Computed values

compound	space group	case	functional	result
tetragonal V₂Ir₃Zn	P4/mmm	at 3 GPa	rSCAN	computed electronic band gap 0.00 eV
LiAgPb2S3	Cm	on the lattice of NaLiPb2S3	HSE12s+SOC	computed electronic band gap 1.22 eV
tetragonal Ir₃Al	I4/mcm	at 5 GPa	r2SCAN	relative volume change -1.575 %
monoclinic ordered Sr₀.₅Ca₀.₅Mg₂O₃	C2/m	-	DD-RSH-CAM	computed Eg^dir 6.566 eV